DFT results

Crystal; Symmetry; Functional; Result
CeRu2Ge2; I4/mmm; r2SCAN; "unscreened Drude plasma frequency ħω_p 3.32 eV; minimum unscreened ħω_p over polarizations 2.51 eV; lowest plasmon energy 15.38 eV; solar absorptance αs (opaque) 48 %; daylight transmittance of a 10 nm film 25 %; hyperbolic bandwidth 0.00 eV"
Au4In2Si; P21/m; r2SCAN; "lightness (L*) 88; colour parameter a* 0.00; color parameter b* 3; metric chroma C*ab 3"